Computed values

Compound  Symmetry  Case  Method  Remark  Result
β-Ga2O3  C2/m  F on O's site next to Ti on Ga's site, charge +1, spin 1/2, on the O site with 3 Ga at a mean 1.91 Å and the Ga site with 6 O at a mean 2.00 Å, about C1 symmetry, nucleus: Ga with 4 O at 1.83 to 1.86 Å, 3.34 Å from the atom with the most spin  PBEsol on HSE06 geometries  the sign means little, as η is near 1  e²qQ/h for ⁶⁹Ga 15.4 MHz
wurtzite GaN  -  Mn at the Ga position, charge +1, spin 3/2, about Cs symmetry, nucleus: Ga with 4 N at 1.93 to 2.00 Å, 3.16 Å from the atom with the most spin, mean of 2 alike  r²SCAN on HSE06 geometries  -  e²qQ/h for ⁶⁹Ga 15.8 MHz; atomic spin population (Voronoi partitioning) 0.005 electrons